Calculated properties

With HSE06-D3(BJ)//r2SCAN+rVV10, we obtain for the reaction O-[C5H15N2Si]* + HfCl4 → O-HfCl3* + [C5H15N2Si]Cl at a full inhibitor layer of tris(dimethylamino)(methyl)silane (bound by SiMe(NMe2)3 + H* → SiC5H15N2* + C2H7N; 1.4 per nm²) on amorphous SiO2 with 4.1 OH per nm² (1.45 nm² cell) (remark: not checked against measurements; an unconfirmed saddle; one patch of a glass that a learned potential made; other bonds change too; the slab has a lower form) a TS energy relative to separated reactants of 0.69 eV and an energy barrier with respect to the adsorbed state of 1.57 eV. With optB88-vdW//r2SCAN+rVV10, we obtain for the reaction Hf(NMe2)4 → Hf(NMe2)3* + NMe2* (Hf(NMe2)4 = tetrakis(dimethylamido)hafnium) at a full inhibitor layer of N,N-dimethylaniline (bound by PhNMe2 → C8H10N* + ½ H2; 2.0 per nm²) on clean (110) surface of tungsten (1.48 nm² supercell) (remark: not checked against measurements; from a constrained structure, not a true saddle) a TS energy relative to separated reactants of 2.02 eV, an energy barrier with respect to the adsorbed state of 3.07 eV and a change in transition-state energy due to the inhibitor (inhibited − uninhibited, most favorable site on each) of 4.98 eV. With r2SCAN+rVV10, we obtain for the reaction [C4H10O3P]H* + RuCp2 → [C4H10O3P]Ru(C5H5)* + CpH (RuCp2 = bis(cyclopentadienyl)ruthenium) at a full inhibitor layer of butylphosphonic acid (bound by BuPO3H2 → PC4H10O3* + ½ H2; 5.7 per nm²) on clean (0001) surface of ruthenium (1.57 nm² supercell) (remark: not checked against measurements; from a constrained structure, not a true saddle; the reference layer relaxed to a lower form) a TS energy relative to separated reactants of 7.37 eV and an energy barrier with respect to the adsorbed state of 7.93 eV. Calculations on the reaction Mo(CO)6 → Mo(CO)5* + CO at a full inhibitor layer of acetic acid (bound by AcOH + OH* → C2H3O2* + H2O; 5.4 per nm²) on amorphous Al2O3 film surface with an areal OH density of 7.2/nm² (1.11 nm² supercell) with HSE06-D3(BJ)//r2SCAN+rVV10 (remark: not checked against measurements; a surface atom is drawn up, over an unknown barrier; an unconfirmed saddle; one patch of a glass that a learned potential made; the reference layer relaxed to a lower form; the slab has a lower form) yield a TS energy relative to separated reactants of 2.33 eV and an energy barrier with respect to the adsorbed state of 2.88 eV. Calculations on the reaction [C3H6Cl2Si]H* + RuO4 → [C3H6Cl2Si]ORuO2(OH)* at a full inhibitor layer of trichloro(propyl)silane (bound by Si(nPr)Cl3 + H* → SiC3H7Cl2* + HCl; 2.6 per nm²) on a-Si3N4 with an areal density of 4.3 per nm² for NH2 and 4.3 per nm² for NH (1.16 nm² supercell) with rev-vdW-DF2//r2SCAN+rVV10 (remark: not checked against measurements; its edge-sharing tetrahedra may be unusually reactive; one patch of a glass that a learned potential made; the slab has a lower form) yield a TS energy relative to separated reactants of 0.78 eV, an energy barrier with respect to the adsorbed state of 1.13 eV and an energy of the adsorbed products relative to the separated reactants of -0.63 eV.